DFT results

Within r²SCAN+rVV10, EtOH adsorbed on fluorinated α-Al2O3(0001), with 15.3 bridging F per nm² (coverage 0.73 per nm², intact) is found to have a surface deformation energy of 0.02 eV, a distortion energy of the adsorbate, E_dist,ads of 0.00 eV, an interaction energy between the deformed adsorbate and the deformed surface of -0.31 eV and a nonlocal dispersion contribution to the adsorption energy of -0.17 eV. Within r2SCAN, La2C2Cl (C2/c) (r2SCAN structure, axes b < c < a) is found to have a resistivity × mean free path (constant MFP, based on direction-averaged conductivity) of 38.6 ×10⁻¹⁶ Ω m². The reaction AsH3 → AsH2* + H* (opening one of the surface's Si-Si bonds) on Si(110), with one H on each top Si atom (1.25 nm² cell, gas at 10 Pa) was studied in transition-state theory on ωB97M-V//r²SCAN+rVV10 (remark: r2SCAN+rVV10 missed its lab check on sticking probabilities; with estimated vibrations), where its common logarithm of the forward reaction rate coefficient (per second, from the adsorbed state) at 250 °C equals -10.3. Within r²SCAN+rVV10, NH2 adsorbate on the (101) surface of α-cristobalite SiO2 bearing 2.4 Me3SiO– and 2.4 OH groups per nm² (coverage 0.61 per nm², intact) (remark: one of several forms of this termination; at best metastable, as a reacted form is lower in r2SCAN+rVV10) is found to have a surface deformation energy of 0.15 eV, a distortion energy of the adsorbate, E_dist,ads of 0.01 eV, an interaction energy between the deformed adsorbate and the deformed surface of -0.80 eV, a nonlocal dispersion contribution to the adsorption energy of -0.15 eV, a change in zero-point energy upon adsorption of 0.10 eV and a highest harmonic wavenumber of the adsorbate of 3486 1/cm. Within transition-state theory on rev-vdW-DF2//r²SCAN+rVV10, the reaction H2O(g) → OH* + H* (dissociative adsorption; OH goes to the Si atom and H to the C atom) at two bonded surface atoms (bare Si and bare C) on 4H-SiC(11-20) that is otherwise covered with H (1.07 nm² cell) (remark: r2SCAN+rVV10 missed its lab check on barriers) is found to have a log10 of the reaction rate per free site in s⁻¹ from the gas at 1 Torr and 1350 °C of 4.6 and a log10 of the reaction rate per free site in s⁻¹ from the gas at 1 Torr and 1600 °C of 4.4. the bimolecular gas-phase exchange SiCl4 + SiH3N(CH3)2 → SiCl3N(CH3)2 + SiH3Cl was studied in CCSD(T)//ωB97X-D3(BJ) (remark: not checked against measurements), where its ΔH_rxn at 298 K equals -32.9 kJ mol⁻¹. Within HSE06-D3(BJ)//r²SCAN+rVV10, the reaction GeCl2(g) → GeCl2* (addition to dangling bonds; the Ge atom bridges the two sites) at the two atoms of one dimer (bare Ge and bare Ge) on clean Si(001) 2×1 (2.36 nm² cell) (remark: not checked against measurements) is found to have an E_rxn (product vs. separated reactants) of -1.39 eV. one Br atom on free-standing monolayer 1H-WS2 with one S vacancy in the upper face (where it lands from above) was studied in r²SCAN+rVV10, where its height above the sheet's mid-plane equals 1.99 Å, its q_Bader(Br) equals -0.42 e, its magnetic moment in the PAW sphere of Br equals 0.08 μB, its minimum interatomic distance d_min between guest bromine and the sheet's tungsten equals 2.64 Å, its maximum displacement d_max of any atom in the sheet equals 0.25 Å and its net spin moment equals 1 Bohr magnetons. Within PBE0-D3(BJ)//ωB97X-D3(BJ), the gas-phase ion-pair formation e⁻ + CH2=CMeCOOMe → CH3OCO⁻ + CH3CCH2⁺ + e⁻ (parent molecule: methyl methacrylate) (remark: not checked against measurements) is found to have a 0 K thermochemical threshold energy of 10.63 eV. Within rev-vdW-DF2, Sn4 cluster adsorbed on clean AlN(10-10) (unreacted with the surface) (remark: the same calculation in r2SCAN+rVV10 missed its lab check) is found to have an energy of the heaped or upright form less the flat-lying form of 0.99 eV. hexagonal ReB2 was studied in TASK (remark: not checked against measurements), where its ρλ along the a axis at constant λ equals 17.8 ×10⁻¹⁶ Ω m², its ρ₀λ product along c (constant mean free path approximation) equals 6.45 ×10⁻¹⁶ Ω m² and its ρλ averaged over directions at constant λ equals 11.2 ×10⁻¹⁶ Ω m². Within LDA, the perovskite compound BaZrO3 ((111) film at -2% biaxial strain, space group P-1, pseudocubic axes a ≤ b ≤ c, single domain at 0 K and fixed strain) (remark: not checked against measurements) is found to have a smallest eigenvalue of the static dielectric tensor of 36.8, a middle eigenvalue of the static dielectric tensor of 42.1 and a max. principal static k-value of 43.0. Within B3LYP-D4/C-PCM with 12 explicit outer waters, aqueous [Sn(C2H4O7P2)(H2O)2]²⁻ (seesaw, singlet, ligand bound by 2 phosphoryl O, protonated at alcohol O; ligand, in any protonation state: 1-hydroxyethane-1,1-diphosphonate) is found to have a ⟨r(Sn–O_phosphoryl)⟩ of 2.146 Å, a Sn–water bond distance (avg.) of 2.497 Å, a number of hydrogen bonds donated to outer-sphere water molecules of 2 and a number of hydrogen bonds accepted from outer-sphere water molecules of 10. Within rev-vdW-DF2, SiHCl3 on (110)-oriented tetragonal MoSi2 with a mixed Mo/Si terminating layer (remark: this method missed its lab check on binding energies) is found to have a Gibbs adsorption energy within the harmonic approximation at 200 °C and 10 Pa of -0.60 eV, a Gibbs adsorption energy within the harmonic approximation at 300 °C and 10 Pa of -0.34 eV and a Gibbs adsorption energy within the harmonic approximation at 400 °C and 10 Pa of -0.10 eV. the gas-phase dissociative ionization e⁻ + Mo(tBu)F5 → Mo(tBu)F4⁺ (as loosely held pieces) + F + 2 e⁻ was studied in B2GP-PLYP-D3(BJ)//ωB97X-D3(BJ) (remark: not checked against measurements), where its 0 K thermochemical threshold energy equals 11.45 eV. A pair made of a P substitutional on N and the N self-interstitial in wurtzite GaN (in its lowest form at each charge) was studied in HSE06 (remark: not checked against measurements), where its relaxation volume at charge +1, Fermi level at the top of the valence band equals 18.3 Å³, its defect relaxation volume in charge state +1 at E_F = E_CBM equals 24.4 Å³, its dE_f/dε_∥ ((001) biaxial strain, tension positive, charge state +1, E_F = E_VBM) equals -450 meV/%, its lowest slope of formation energy vs. tensile strain among defect orientations, uniaxial stress along [100], charge +1, Fermi level at the valence band maximum equals -204 meV/% and its formation energy change per unit tensile strain under [100] uniaxial stress, highest value over orientations, q = +1, E_F at the valence band maximum equals -83 meV/%. polar orthorhombic (Pca21) HfO2 with Lu on 12.5% of the cation sites and Ta on 12.5% of the cation sites (stress-free, one quasi-random Hf24Lu4Ta4O64 cell, uniform polarization reversal through the tetragonal structure) was studied in HSE06 on r²SCAN+rVV10 geometries (remark: not checked against measurements), where its energy barrier to polarisation reversal, ΔE_b equals 62.7 meV per formula unit. Within r²SCAN on HSE06 geometries, Ni on Hf's site in monoclinic HfO2 (P21/c) (charge -2, spin 1, about C1 symmetry, nucleus: O with 3 Hf at 2.10 to 2.19 Å and 1 Ni at 2.20 Å, 2.2 Å from the atom with the most spin) (remark: in a test radical the isotropic part was over 25% off the all-electron value) is found to have an isotropic part of the ¹⁷O hyperfine tensor of -17.1 MHz and an electron–nuclear dipolar coupling constant T for ¹⁷O (A∥ = A_iso + 2T) of -3.38 MHz. The initial uptake of bis(2,4-dimethylpentadienyl)ruthenium with no inhibitor on bare Ru(0001) versus amorphous SiO2 with 4.1 OH per nm² (precursor at 10 Pa) was studied in transition-state theory on optB88-vdW//r²SCAN+rVV10 (no better than guessing on published processes) (remark: r2SCAN+rVV10 missed its lab check on sticking probabilities; first steps on ideal surfaces, not a film's selectivity; one patch of a glass that a learned potential made; the slab has a lower form; this approach missed its lab check on selectivity; uptake on Ru(0001) may be too high; uptake on SiO2 is rough), where its log10 of the relative uptake rate on Ru(0001) versus SiO2 at 250 °C equals 4.6 and its log10 of the relative uptake rate on Ru(0001) versus SiO2 at 350 °C equals 4.3. Within ωB97M-V//ωB97X-D3(BJ), the gas-phase dissociative ionization e⁻ + RhCp(CO)(CNMe) → RhCp(CNMe) + CO⁺ + 2 e⁻ (CNMe: methyl isocyanide) (remark: not checked against measurements; a ground state's spin is unsure) is found to have a 0 K thermochemical threshold energy of 16.43 eV. the reaction H2O* + I* → HI* + OH* on Al-terminated γ-TiAl(110) was studied in RPBE//rev-vdW-DF2 (remark: a lower minimum lies just before the saddle), where its transition-state energy relative to the separately adsorbed reactants equals 0.72 eV. Within transition-state theory on HSE06-D3(BJ)//r²SCAN+rVV10, tetrakis(dimethylamido)molybdenum adsorbed on native cobalt oxide, modelled as wurtzite CoO(0001) with 5.7 bridging OH/nm² (1.40 nm² cell, gas at 10 Pa) (remark: not checked against measurements; an electron probably moves on adsorption; includes a rearrangement of the surface) is found to have a common logarithm of the fraction of sites occupied by the intact molecule at equilibrium at 250 °C, disregarding reactions of -5.9. A pair made of the H interstitial and the O self-interstitial in InGaZnO4 (P2/m) (Ga and Zn ordered in rows, charge 0, spin 1/2, about C1 symmetry, nucleus: O with 1 Ga at 1.82 Å and 2 Zn at 2.05 to 2.20 Å, with the most spin) was studied in PBEsol on HSE06 geometries (remark: this charge is never the stable one), where its isotropic part of the ¹⁷O hyperfine tensor equals -23.0 MHz, its electron–nuclear dipolar coupling constant T for ¹⁷O (A∥ = A_iso + 2T) equals -81.7 MHz, its ¹⁷O NQCC equals -6.81 MHz and its site spin magnetisation (Voronoi-cell integration) equals 0.510 electrons. Within r²SCAN with semicore states, an O atom (bonded to 3 In and 1 Ga at 1.87 to 2.56 Å) in amorphous InGaO_x (In/Ga = 3/1) (defect-free, quenched sample 2) (remark: such values missed their lab check; a learned potential made the glass) is found to have an oxygen-17 quadrupolar coupling C_Q of 3.27 MHz.